We ran PW6B95-D3(BJ)//ωB97X-D3(BJ) on V(N(CH3)2)4 + OH → V(CH3NCH2)(N(CH3)2)3 + H2O in the gas phase (remark: the same calculation in ωB97M-V missed its lab check on transition metals' reaction enthalpies; a ground state's spin is unsure) and found that its enthalpy of reaction at 298 K is -154.6 kJ/mol.
When CF4 on bare h-La2O3(0001) (coverage 0.83 per nm², intact) is calculated with r2SCAN+rVV10 (remark: not checked against measurements), the E_slab+ads − E_slab − E_ads,free is -0.29 eV.
We ran HISS on Ge dangling-bond defect of the Ge_2O≡Ge type near the interface of SiO2 on Ge(001) (0.6 Å into the Ge from interface 1, total charge 0, reaction: Ge• + NH3 → Ge-NH2 + H) (remark: one path at one site in one model; the bonds that change differ from those named; the released atom ends up bonded, not free; not checked against measurements) and found that its TS energy referenced to the separated reactants, neutral dangling bond and gas-phase NH3 is 1.84 eV and its ΔE_FS vs. DB⁰ + NH3(g) is 1.45 eV.
When Co (space group P63/mmc) (under a constant hydrostatic pressure of 4 GPa, in tension along [0001], other stresses relaxed, stress and strain counted from the hydrostatic state) is calculated with DFT (PBEsol), the relative change in volume ΔV/V_0 under 1% tensile strain is 0.6 %, the relative change in volume ΔV/V_0 under 2.5% tensile strain is 1.4 %, the relative change in volume ΔV/V_0 under 5% tensile strain is 3.0 %, the relative change in volume ΔV/V_0 under 7.5% tensile strain is 4.6 % and the relative change in volume ΔV/V_0 under 10% tensile strain is 6.4 %.
When a free-standing 0.89 nm thick (100) film of tantalum carbide (space group Fm-3m, #225) (4 atomic layers, 300 K, current along [001]) is calculated with PBEsol + non-self-consistent spin-orbit coupling on rescaled r2SCAN geometries (remark: not checked against measurements), the Sharvin conductance per unit width with E_F shifted by -0.2 eV is 9.05 G₀/nm, the Sharvin conductance per unit width with E_F shifted by -0.1 eV is 10.1 G₀/nm, the Sharvin conductance per unit width with E_F shifted by +0.1 eV is 10.7 G₀/nm and the Sharvin conductance per unit width with E_F shifted by +0.2 eV is 10.9 G₀/nm.
We ran LC-ωPBE-D3(BJ)/SMD//B3LYP-D4 with no outer waters on the aqueous conversion of [Zr(C2H5O2)(OH)(H2O)5]²⁺ (distorted capped octahedral, singlet, ligand bound by 1 alcohol O, protonated at alcohol O) to [Zr(C2H6O2)(OH)2(H2O)4]²⁺ (pentagonal bipyramidal, singlet, ligand bound by 1 alcohol OH, protonated at alcohol O and coordinated alcohol O) (balanced by liquid water; ligand, in any protonation state: ethylene glycol) (remark: not checked against measurements) and found that its standard Gibbs energy difference (products − reactants) at 25 °C is 10.7 kJ/mol.
When NiCl2(ad) → NiCl(ad) + Cl(ad) on Al/Ni-terminated NiAl(110) precovered with 22.4 × 10¹⁴ Ni atoms/cm² (0.94 nm² cell) is calculated with rev-vdW-DF2 (remark: this method puts whole depositions too far uphill; the surface itself rearranges; the layer rearranges into a higher form than its reference, and a lower one may exist; an adsorbed state may be short-lived; the layer rearranges into a lower form than its reference), the energy of reaction with all species adsorbed separately is -0.10 eV.
We ran r2SCAN with HSE06 band edges on cadmium at the hafnium position (Cd_{Hf}) in hafnium oxide (space group P4_2/nmc, #137) (remark: a further charge may be stable) and found that its most positive stable charge is 0.00 e and its minimum stable charge state is -2 e.
When Si–Si bond breaking in SiH3–SiH3 by the F⁻ ion in aqueous medium, a molecular cluster model of silicon (1 further explicit water, etchant at 1 mol/L, associative path) is calculated with ωB97M-V/SMD//B3LYP-D4 (remark: this method missed its lab check; with so few waters the separated reactants lie too high, so the etchant seems too reactive), the Gibbs free energy of the reactant complex relative to the separated reactants at 25 °C is 20.8 kJ/mol, the Gibbs energy change from the separated reactants to the first intermediate (adduct) at 25 °C is 14.2 kJ/mol, the G(INT2) − G(separated reactants) at 25 °C (bond broken, new group on the center) is 37.8 kJ/mol, the G_rel of intermediate 3 (bond cleaved, new substituent on the central atom, 25 °C, zero at isolated reactants) is 35.7 kJ/mol, the G(TS4) − G(separated reactants) for H transfer at 25 °C is 40.5 kJ/mol and the relative free energy of the product complex (PC) at 25 °C, with the sum of the isolated reactants set to zero is -72.2 kJ/mol.
We ran r2SCAN+rVV10 on a surface O atom (bonded to Si, and to Si of the adsorbate; accepting an H bond from O; 0.1 Å above the adsorbate-free surface's top heavy atom) beside the adsorbed product of the step O-H* + SiH3(NiPr2) → O-SiH3* + HNiPr2 on SiO2(0001) (α-quartz, 9.7 geminal silanols/nm²) (coverage 0.70 per nm²) (remark: the product may have lower forms) and found that its r(O-Si) is 1.63 Å, its O–Si bond length to the adsorbate is 1.66 Å and its accepted H-bond length (H···acceptor, O donor) is 1.83 Å.
We ran PBEsol on HSE06 geometries on arsenic at the silicon position next to titanium at the silicon position (As_{Si}–Ti_{Si}) in 4H-silicon carbide (4H polytype, charge 0, spin 1/2, on the hexagonal site of Si and the quasi-cubic site of Si, about Cs symmetry, nucleus: Si with 4 C at 1.84 to 1.91 Å, 3.0 Å from the atom with the most spin) and found that its ∫(ρ↑ − ρ↓) dV over the atom's Voronoi cell is 0.012 electrons.
When a Si atom (bonded to 2 Si at 2.38 Å and 1 Ge at 2.56 Å; 2.0 Å from the defect's centre; 0.7 Å into the Si from the interface) at a Si vacancy (charge -1; spin moment 1 μB; 0.7 Å into the Si0.5Ge0.5 from the interface) in a stack of coherently strained Si0.5Ge0.5 on (001) silicon is calculated with PBEsol ΔSCF on HSE06 geometries (remark: atoms' shifts narrowly missed their lab check; one small model of the interface; the mean of any spin-split line; includes a move of the unpaired electrons, which photoemission may not show; the frozen core made Si's shifts 12% too large in test molecules), the Si 2p chemical shift relative to the same atom in the absence of the defect is -0.11 eV.
We ran RPBE//rev-vdW-DF2 on MoCl4* + SiI3* → MoCl3* + SiClI3* on the Si-terminated hexagonal MoSi2(10-11) surface (remark: the surface itself rearranges; an adsorbate has partly split; a lower path, on which other bonds change too, may exist) and found that its activation barrier with respect to the separately adsorbed reactants is 1.25 eV.
We ran ωB97M-V/SMD//B3LYP-D4 on the aqueous cleavage of the Ge-Si bond of GeH(SiH3)2-SiH3 (a cluster model of SiGe) by HF2⁻ with NH4⁺ (3 further explicit waters, etchant at 1 mol/L, its parts already together, direct path with no adduct) (remark: this method missed its lab check; ωB97M-V's barriers for Ge and SiGe are far above those from measured etch rates) and found that its ΔE‡_elec(gas) contribution to ΔG‡ (25 °C) is 154.5 kJ/mol, its continuum solvation component of the Gibbs free energy barrier at 25 °C is -23.3 kJ/mol, its zero-point vibrational energy (ZPVE) contribution to the Gibbs energy of activation at 25 °C is -6.5 kJ/mol, its thermal enthalpy part of the Gibbs energy barrier at 25 °C is 3.4 kJ/mol and its -TΔS term in the Gibbs free energy barrier at 25 °C is 46.8 kJ/mol.
We ran LC-ωPBE-D3(BJ)/SMD//B3LYP-D4 on F⁻ attack on a SiF3-OSiH3 cluster representing SiO2 with Si–O bond rupture in aqueous medium (1 further explicit water, etchant at 1 mol/L, associative path) (remark: this method missed its lab check; no saddle was found, so a constrained structure stands in for it; with so few waters the separated reactants lie too high, so the etchant seems too reactive) and found that its first transition-state free energy with respect to infinitely separated reactants (silicon–oxygen bond formation and hydrogen transfer, 25 °C) is 30.4 kJ/mol.
When the sublimation 1/2 Ga2(C6H14NO)2(Me)4(s) → GaC8H20NO(g) (C6H14NO has SMILES CC(C)N([O-])C(C)C) (molecular crystal, space group P-1, 1 formula unit per primitive cell, hypothetical packing copied from the Al analogue) is calculated with rev-vdW-DF2 (remark: this method missed its lab check on differences between like compounds; probably too high, as the crystal has no thermal expansion or disorder), the solid-to-vapor entropy change at 1 bar and 298 K is 251 J/(mol K).
When an O atom (bonded to 3 Zn; to 4 Zn without the defect; 3.51 Å from the defect) at interstitial H (charge +1; as a hydroxyl; nearest metals Zn at 2.3 Å, Zn at 2.4 Å, In at 2.7 Å, Zn at 2.9 Å and Zn at 3.2 Å) in amorphous In-Zn-O with In:Zn = 1:3 is calculated with r2SCAN meta-GGA (remark: not checked against measurements; a learned potential made the glass; includes a lasting rearrangement of the glass; without the cell's charged background, about 0.2 eV higher per unit of positive charge; with the core hole its sign may differ), the initial-state contribution to the O 1s binding energy shift from the average over O atoms in the defect-free film is -0.31 eV and the ΔE_B(O 1s, initial state) with respect to the same site in the defect-free cell is -0.06 eV.
We ran DFT (PBEsol) on randomly placed Cl atoms on Al sites in titanium aluminide (space group P4/mmm, #123) (5.9 per 100 lattice sites, or 12% of the Al sites) (remark: many defects may have changed form on relaxing) and found that its ρ is 3.90 g/cc and its volume change relative to the perfect crystal with the same number of lattice sites (uncertainty at least 0.5 percentage points) is 2.2 %.
When C migration by the interstitial mechanism in Ag (space group Fm-3m) (at the highest saddle for diffusion in three dimensions, C next to 4 Ag) is calculated with r2SCAN meta-GGA, the minimum C-Ag distance is 2.01 Å, the shortest distance from C to any Ag site of the undistorted host lattice is 1.48 Å and the carbon hopping distance is 2.90 Å.
When a Ga atom (bonded to 4 O; 3.45 Å from the defect) at an O vacancy holding one H (charge +1; as H on metal; the missing O was bonded to 2 In and 2 Ga; nearest metals Ga at 1.8 Å, Ga at 2.6 Å, In at 2.7 Å, Ga at 3.5 Å and Ga at 3.5 Å) in amorphous In-Ga-O with In:Ga = 2:1 is calculated with r2SCAN meta-GGA (remark: not checked against measurements; a learned potential made the glass; includes a lasting rearrangement of the glass; without the cell's charged background, about 0.2 eV higher per unit of positive charge; with the core hole its sign may differ), the initial-state contribution to the Ga 1s binding energy shift from the average over Ga atoms in the defect-free film is -0.17 eV and the ΔE_B(Ga 1s, initial state) with respect to the same site in the defect-free cell is -0.07 eV.
When vacancy-assisted lithium migration in ScAl (space group Pm-3m, #221) (on Sc's site, paired with a vacancy of Sc) is calculated with RPBE on r2SCAN geometries (remark: the same calculation in r2SCAN missed its lab check; the whole cell distorts, so it may depend on the cell's size; an upper bound), the extrinsic diffusion activation energy (fixed vacancy concentration) is 1.49 eV.
We ran HSE06 on r2SCAN geometries on hexagonal SiC (4H, P6₃mc) with 1.3×10²¹ V atoms/cm³ occupying 2.78% of the C positions (periodic array of neutral dopants, site beside 4 Si (hexagonal), at the undoped r2SCAN lattice, site symmetry m, no spin-orbit coupling) (remark: not checked against measurements; another form is close in energy, and other methods may prefer it) and found that its mean energy of the lowest majority-spin V d level in the conduction band above the valence band edge is 4.32 eV, its lower edge of the lowest majority-spin V d band in the conduction band relative to the VBM is 4.02 eV, its upper band edge of the lowest majority-channel V d state in the conduction band relative to the VBM is 4.50 eV, its electron filling of the lowest-lying majority-spin vanadium d level within the conduction band is 0.0 % and its share on V of the lowest majority-spin V d level in the conduction band is 36 %.
When a C atom (in a molecule with no bond to the surface; bonded to H, 2 C and Pt; one of 4 alike) of intact adsorbed Pt(MeCp)Me3 on hydroxylated α-Al2O3(0001), with 15.3 bridging OH per nm² (coverage 0.73 per nm²) is calculated with PBEsol ΔSCF on r2SCAN+rVV10 geometries (remark: its lab check passed, but had no case like this), the E_B(C 1s) (adsorbate-free surface E_vac = 0, calibrated to one experimental line) is 289.38 eV.
When the transition state for acid hydrolysis of the Hf-O bond of Hf(OH)F2-OHf(OH)3 (a HfO2 cluster model) by H3O⁺ in water (3 further explicit waters, etchant at 1 mol/L, hydrolysis; at this point: Hf-O breaks) is calculated with B3LYP-D4/C-PCM, the d(Hf–O) for the bond to the leaving group is 3.283 Å and the magnitude of the unstable-mode frequency is 84 cm^-1.
We ran HSE06 hybrid DFT on Nb on Bi's site in BiSbTe3 (space group P2/m) (an ordered alloy) and found that its d_min(Nb–Te), q = +2 is 2.77 Å, its displacement of Nb from the lattice site in charge state +2 is 0.23 Å, its d_min(Nb–Te), q = +1 is 2.80 Å, its displacement of Nb from the lattice site in charge state +1 is 0.22 Å, its d_min(Nb–Te), q = 0 is 2.85 Å and its displacement of Nb from the lattice site in charge state 0 is 0.20 Å.
When Si3H8(ads) → SiH3SiH2SiH2(ads) + H(ads) on Si-terminated tetragonal WSi2(112), CH3-precovered at 4.8 nm⁻² (1.24 nm² cell) is calculated with harmonic transition-state theory on rev-vdW-DF2 (remark: this method missed its lab check on clean surfaces' barriers), the log10(k_f/s⁻¹) at 200 °C is 3.1, the log10(k_f/s⁻¹) at 300 °C is 4.6, the log10(k_f/s⁻¹) at 400 °C is 5.6, the log₁₀(k_−1/s⁻¹), reverse step, per site with θ = 1 for each reacting adsorbate, T = 300 °C is 5.8 and the log10 of the reactive sticking probability at 300 °C, assuming no blocking by the layer is -9.5.
We ran r2SCAN meta-GGA on 1.4×10²¹ cm⁻³ Mg-doped GaAlAs2 (P-4m2 host, Al-site dopant fraction 12.5%) (ordered alloy, periodic array of neutral dopants, at the undoped r2SCAN lattice) (remark: the same calculation in HSE06 missed its lab check) and found that its SOC-induced change in optical effective mass (undoped host, rigid bands, same hole concentration) is 19 %.
When carbon at the oxygen position next to titanium at the zirconium position (C_{O}–Ti_{Zr}) in monoclinic zirconia (charge -1, spin 1/2, on the O site with 4 Zr at a mean 2.21 Å, about C1 symmetry, nucleus: Zr with 6 O at 2.04 to 2.30 Å and 1 C at 2.35 Å, 2.35 Å from the atom with the most spin) is calculated with PBEsol on HSE06 geometries (remark: hardly checked against measurements for such a metal; this charge is never the stable one; the isotropic part is numerically unsure by about 3 MHz; the isotropic part lacks core polarization), the ⁹¹Zr isotropic hyperfine coupling constant is -59.1 MHz.
We ran PBEsol ΔSCF on r2SCAN+rVV10 geometries on a C atom (bonded to H, O and C) of intact adsorbed MeCHO on hydroxylated anatase TiO2(001), with 4.7 terminal OH per nm² (coverage 0.78 per nm²) (remark: the real surface's full reconstruction is left out; at best metastable, as a reacted form is lower; less sure, as electrons probably drifted into a level that the hole pulls down) and found that its E_B(C 1s) (adsorbate-free surface E_vac = 0, calibrated to one experimental line) is 293.21 eV.
When gaseous ZrCl (name: zirconium monochloride) is calculated with G0W0@ωB97X-D3(BJ)//ωB97X-D3(BJ) (remark: not checked against measurements; a ground state's spin is unsure), the electron binding energy of occupied level 1, numbered downward from the highest with degenerate levels taken together is 6.9 eV, the electron binding energy of occupied level 2, numbered downward from the highest with degenerate levels taken together is 7.0 eV, the electron binding energy of occupied level 3, numbered downward from the highest with degenerate levels taken together is 11.3 eV, the electron binding energy of occupied level 4, numbered downward from the highest with degenerate levels taken together is 12.0 eV, the electron binding energy of occupied level 5, numbered downward from the highest with degenerate levels taken together is 23.6 eV and the electron binding energy of occupied level 6, numbered downward from the highest with degenerate levels taken together is 35.4 eV.
We ran RPBE on rescaled r2SCAN geometries on I migration by the interstitial mechanism in Ni2Al3 (space group P-3m1) (at rest I takes a site of Al and pushes that atom out) (remark: not checked against measurements; the lowest interstitial has a host atom off its site, which may take a high barrier to reach; in the undisturbed crystal it would dissolve less, bind to vacancies much more strongly and perhaps move faster; reaching this path from the most stable site may cost more) and found that its E_m along [001] (no ZPE) is 1.19 eV and its diffusion barrier along [001] with r2SCAN zero-point correction is 1.18 eV.
We ran binary-encounter-Bethe (BEB) theory on G0W0 levels//ωB97X-D3(BJ) on gaseous SiHMe(OEt) (name: ethoxohydrido(methyl)silicon) (remark: this method missed its lab check) and found that its peak total electron-impact ionisation cross-section is 14.6 Å².